DFT results

crystal & system & method & remark & defect-induced increase in the s-electron population of the atom's sphere \\
\hline
a-InGaZnO4 & Zn atom (with a share of the trapped electrons; neighbours O at 1.99, 1.99 and 2.19 Å; nearest metal In at 2.55 Å; 1.61 Å from the defect) at an O vacancy holding one H (charge -1; as H on metal; the missing O was bonded to 3 In and 1 Zn; nearest metals Zn at 1.6 Å, In at 1.9 Å, In at 2.4 Å, In at 2.4 Å and Ga at 3.5 Å) & r²SCAN & a learned potential made the glass; metals trap two of the electrons, and in HSE06 such forms are almost never as stable as charge +1 & 0.08 \\